Computed values

DFT-PBE run on IrNi2 in I4/mcm finished: density = 12.67 g/cm³, mean distance to the nearest neighbour = 2.390 Å, lattice constant a = 5.680 Å, lattice constant c = 5.032 Å, mean distance from the Ni site to its 5 nearest neighbours = 2.478 Å
DFT-PBEsol run on ordered In0.5Ga0.5Sb in P3m1, +1% (0001) biaxial strain finished: lattice constant a = 4.488 Å, lattice constant c = 7.300 Å, density = 5.582 g/cm³, mean distance to the nearest neighbour = 2.704 Å, shortest distance from In to its first shell of neighbours = 2.783 Å, longest distance from In to its first shell of neighbours = 2.817 Å
DFT-PBEsol run on HfSnSO in P3m1 finished: density of states within about 0.2 eV of the Fermi level = 0.693 states/eV per atom, mean Fermi velocity = 3.484 10⁵ m/s
PBE+D3(BJ) run on ordered Cd0.5Hg0.5I2 in C2/m finished: volume = 35.9 Å³/atom
DFT (r2SCAN) run on ordered Mg0.5Cd0.5CuO2 in Pm finished: density = 5.479 g/cm³, mean distance to the nearest neighbour = 1.975 Å, lattice constant a = 5.205 Å, lattice constant b = 3.416 Å, lattice constant c = 5.617 Å, β of the conventional cell = 95.90 °
DFT-PBEsol run on α-cesium chloride in Pm-3m, at a pressure of 1.5 GPa finished: mean electronic relative permittivity = 3.115, long-wavelength refractive index (mean over directions) = 1.765, birefringence (extraordinary less ordinary index) = 0.000 [experiment: CsCl (CsCl type, Pm-3m) at ambient pressure: electronic permittivity = 2.6 (infrared reflectivity oscillator fit); CsCl (Pm-3m) at ambient pressure: refractive index = 1.6418 (at 589 nm)]
DFT-PBEsol run on LiScHf2O6 in Pmm2 finished: volume = 13.5 Å³/atom
PET-OMat-S (machine-learned potential) run on Co10NiAg intermetallic in P3m1 finished: bulk modulus = 172 GPa
optB88-vdW run on hafnium ditelluride in P-3m1 finished: density of states within about 0.2 eV of the Fermi level = 0.191 states/eV per atom, mean Fermi velocity = 3.792 10⁵ m/s
hybrid DFT (HSE06) run on MoSe2, sheet finished: theoretical band gap = 2.16 eV
rigid-ion Morse (force field) run on delafossite copper aluminum oxide in R-3m, -2.4% (0001) biaxial strain finished: energy relative to the unstrained cell = 14.64 meV/atom, mean in-plane stress, positive in tension = -10.45 GPa
vdW-DF2 run on lithium thallium indium fluoride (LiTl2InF6) in Fm-3m, +2% [001] uniaxial strain finished: theoretical smallest direct gap = 3.926 eV